First-principles data

Crystal & Symmetry & System & Method & Result \\
\hline
ZrTaSnS₆ & P3m1, No. 156 & at a pressure of 4 GPa & PBE+D3(BJ) & density of states within about 0.2 eV of the Fermi energy 0.260 states/eV per atom \\
In & Im3̄m, No. 229 & - & PBEsol+D3(BJ) & density of states within about 0.2 eV of the Fermi energy 0.448 states/eV per atom; mean magnitude of the group velocity on the Fermi surface 15.76 10⁵ m/s; elastic tensor component C11 50.36 GPa; elastic tensor component C12 56.32 GPa; elastic tensor component C44 14.05 GPa \\